Formula; Symmetry; Functional; Heat of formation [eV atom⁻¹]
As3 Li1 Si2; Cmc2₁; DFT (LDA); -0.20
B6 Mg1 Sc1 Ti1; P6/mmm; DFT-r2SCAN; -0.73
Hg1 Sc2 Se4; Fd3̄m; DFT-r2SCAN; -1.48
Al1 Co1 Se3; R3m; r2SCAN+rVV10; -0.60
NbSi2AsP3; R3m; r2SCAN+rVV10; -0.36
Ca1 Fe2 Na3 O12 P3; C2/m; r2SCAN+U; -2.51
perfluoromethane; I4̄3m; rev-vdW-DF2; -1.90
F6 Mg1 Mn1 Na2; R3; r2SCAN+U; -3.24
C6 La2 Sr1; P2₁; DFT-r2SCAN; -0.31
barium cobalt arsenate; R3̄; r2SCAN+U; -1.86
Be1 Cu2 Se4 Si1; I4̄; DFT-PBEsol; -0.42
Fe1 Mn2 O3; Cmcm; r2SCAN+U; -1.77
Ag1 As1 Ba4; R3̄m; r2SCAN+rVV10; -0.58
As1 Pt1 Sb1; Pca2₁; r2SCANh; -0.59
Pb2Ti3SnW3O18; P-1; DFT-r2SCAN; -2.46
Al3 Cu1 Sb2 Te2; P4̄m2; DFT-r2SCAN; -0.34